Simulation summary

When MgGaAlSe2Te2 in P1 is calculated with HSE06 hybrid DFT, the theoretical band gap E_g is 2.58 eV. When ZrPd3 in I4/mmm is calculated with HSE06 hybrid DFT, the theoretical band gap E_g is 0.00 eV. When BaTa2O6 in Pbam is calculated with MACE-MPA-0 (machine-learned potential), the volume is 14.3 Å³/atom. When BeHgCdS3 in Imm2 is calculated with GGA-PBEsol, the lowest ω_opt(Γ) (< 0 if imaginary) is 29.23 cm⁻¹.